Calculated properties

| compound | symmetry | method | R at λ = 450 nm [%] | R at λ = 550 nm [%] | R at λ = 633 nm [%] | R at λ = 650 nm [%] |
|---|---|---|---|---|---|---|
| AuMg₄Y | #189 | r²SCAN | 62 | 64 | 65 | 64 |
| Ag₁₀BaY | #47 | r²SCAN | 55 | 72 | 76 | 77 |